First-principles data

formula & space group & theory & remark & energy of mixing ΔE$_{mix}$ (reference states: ScYAsSb and ScYAsBi, both in space group R3m) [meV atom⁻¹] \\
\hline
monoclinic Sc$_{2}$Y$_{2}$As$_{2}$BiSb & Pm, No. 6 & LDA & doubtful: it includes the strain energy of another functional's geometry & 1.086 \\